Calculated properties

optB88-vdW//rev-vdW-DF2 predicts that adsorbed AlI₃ → adsorbed AlI₂ + adsorbed I on Al/Ni-terminated NiAl(110) bearing 1.2 iPr-amd ligands per nm² (1.64 nm² cell, iPr-amd: N,N'-diisopropylacetamidinate) (remark: the same calculation in rev-vdW-DF2 missed its lab check on clean surfaces' barriers; a bond is so stretched that an adsorbate may be little more than its pieces; an adsorbed state may be short-lived; it may split as it lands; no saddle was found on the path; the top lies below the separated reactants or products) has an energy of the proposed path's top above the adsorbed reactant of -0.10 eV. RPBE//rev-vdW-DF2 gives the reaction SiH4* → SiH3* + H* on Ru(10-15) precovered with 5.9 Si per nm² (1.35 nm² cell) (remark: it may split as it lands; no saddle was found on the path) an energy of the proposed path's top above the adsorbed reactant of 0.00 eV. r2SCAN+rVV10//rev-vdW-DF2 predicts that Mo((CH₃)₃CN)(N(CH₃)₂)2(ads) → Mo(N(CH₃)₂)2(ads) + (CH₃)₃CN(ads) on Mo₅Si₃(110) (Si termination) (remark: the same calculation in rev-vdW-DF2 missed its lab check; no saddle was found on the path) has an energy of the proposed path's top above the adsorbed reactant of 0.46 eV. RPBE//rev-vdW-DF2 gives the reaction O2* → 2 O* on Ir(211) precovered with 1.6 (MeCp) per nm² (1.82 nm² cell) (remark: an adsorbed state may be short-lived; no saddle was found on the path) an energy of the proposed path's top above the adsorbed reactant of 0.00 eV. optB88-vdW//rev-vdW-DF2 gives the dissociation of adsorbed Al(CH₃)ClF into adsorbed Al(CH₃)Cl and F on the Al/Ru-terminated RuAl(110) surface (remark: the same calculation in rev-vdW-DF2 missed its lab check; no saddle was found on the path; the top lies below the separated reactants or products) an energy of the proposed path's top above the adsorbed reactant of 0.56 eV and an energy of the proposed path's top relative to the gas-phase reactant of -1.40 eV. RPBE//rev-vdW-DF2 gives the reaction Rh(C2H4)2(acac)* → Rh(C2H4)(acac)* + C2H4* on Rh(111) precovered with 7.6 CO per nm² (1.57 nm² cell, acac: acetylacetonate) (remark: the barrier may be far too high, as the path may not begin at the reactant's lowest pose; a lower path may have been missed; no saddle was found on the path; the reactant is unbound in this method, so this means little) an energy of the proposed path's top above the adsorbed reactant of 0.04 eV.